Simulation summary

Formula & Case & Method & Remark & Reaction energy per added molecule (on going from 3.94 to 4.51 per nm², negative if favourable) [eV] & Reaction energy per added molecule (on going from 4.51 to 5.26 per nm², negative if favourable) [eV] \\
\hline
(100) face of bare copper & ordered monolayer of the alcohol C18H38O (R-OH → RO* + ½ H2, R = octadecyl) & optB88-vdW on rev-vdW-DF2 geometries & not checked against measurements; a small difference, which magnifies errors & -2.7 & -2.7 \\